With PBEsol, we obtain for a (110)-oriented slab of TaNbVW (approximately 11 Å thick, with Mo on the outermost Nb sites) a vacuum work function of 4.72 eV.

With HSE06, we obtain for the (100) surface of LaSc2Ga4 (space group Immm) (8.1 Å film) a vacuum work function of 3.65 eV.

Calculations on a WSi2C3(0 1 0) slab (space group Imm2) (9.6 Å thick film) with r2SCAN yield a vacuum work function of 5.36 eV.

Calculations on a FeCo4Ni4(0 0 1) slab (space group I4/mmm) (5.2 Å thick film) with r2SCAN yield a vacuum work function of 4.65 eV.

Calculations on the (110) surface of La5Ag3 (space group P4/mmm) (8.0 Å film) with HSEsol yield a vacuum work function of 2.85 eV.

Calculations on the (100) surface of Ag3Al (space group C2/m) (6.0 Å film) with r2SCAN yield a vacuum work function of 4.32 eV.

Calculations on the (100) surface of SrRh2As2 (space group P21/c) (8.4 Å film) with r2SCAN yield a vacuum work function of 4.01 eV.

With PBEsol, we obtain for a PbCuF4(0 1 0) slab (space group C2/m) (11.5 Å thick film) a vacuum work function of 6.83 eV.

Calculations on a (110)-oriented slab of zirconium monotelluride (approximately 10 Å thick, with Se on the outermost Te sites) with LDA yield a vacuum work function of 3.99 eV.

Calculations on a Ba3Al2Sn2(1 0 0) slab (space group Immm) (6.9 Å thick film) with HSE06 yield a vacuum work function of 2.60 eV.

With HSE06, we obtain for a SrMg2PtSi(1 0 0) slab (space group I4mm) (8.8 Å thick film) a vacuum work function of 3.39 eV.

Calculations on a (100)-oriented slab of Y2Mo2Ge2C (film thickness ~9 Å, plane indexed on the ordered lattice, W replacing the outermost Mo atoms) with BEEF-vdW yield a vacuum work function of 3.85 eV.

With HSE06, we obtain for a (10-11)-oriented slab of Co2PtNi2 (film thickness ~9 Å, plane indexed on the ordered lattice, Pd replacing the outermost Co atoms) (remark: doubtful) a vacuum work function of 4.67 eV.

With r2SCAN, we obtain for a NiAs-type aluminum phosphide(11-20) slab (8.9 Å thick film) a vacuum work function of 5.57 eV.

With MS-PBEl, we obtain for an Au3Ag3Al2(10-10) slab (space group P-62m) (18.8 Å thick film) a vacuum work function of 4.55 eV.

With PBEsol, we obtain for the (001) surface of Y3Cu4Si2 (space group C2/m) (23.0 Å film) (remark: doubtful: the cells may differ in a second way, such as a distortion that only some of them made, so their differences needn't come from the stated change) a vacuum work function of 3.10 eV.